Simulation summary

With r2SCAN+U, we obtain for a (101̄) slab of MgVO₃ (#2) (on: anion) a H adsorption energy at an anion site of -0.41 eV.
With r2SCAN+U, we obtain for a (110) slab of Li₄CrO₄ (#63) a H adsorption energy at an anion site of 0.57 eV.
Calculations on a (101̄1) slab of SrRu₂O₆ (#162) with r2SCAN yield a H adsorption energy at an anion site of -1.03 eV.
Calculations on a (107) slab of T′-La438 with r2SCAN+U yield a H adsorption energy at an anion site of -0.68 eV.